Formula; Space group; System; Theory; Remark; Effective mass of electrons [m₀]
monoclinic HfSnO₄; P2₁/c, No. 14; -; GGA-PBE; -; 0.37
MoWS3Se; P3m1; 1 + 1 superlattice; PBE+D3(BJ); doubtful; 0.66
AlGaN2; P-6m2; 3 + 3 superlattice; GGA-PBE; -; 0.26
triclinic ordered InMg₀.₅Zn₀.₅SiN₃; P1, No. 1; 2:2 superlattice; r²SCAN; -; 0.27
trigonal ordered ZnSe₀.₂₅S₀.₂₅Te₀.₅; P3m1, No. 156; 1:1 superlattice; WC; doubtful: the gap is so narrow that the bands may be inverted; 0.08
tetragonal ordered CsNaTe₀.₅S₀.₅; P4mm, No. 99; 1:1 superlattice; PBE+D3(BJ); -; 0.25
triclinic ordered YTa₀.₅Nb₀.₅O₄; P1, No. 1; 1:1 superlattice; PW91; -; 1.78
monoclinic SnMgSi₂N₄; Cm, No. 8; -; r²SCAN; -; 0.57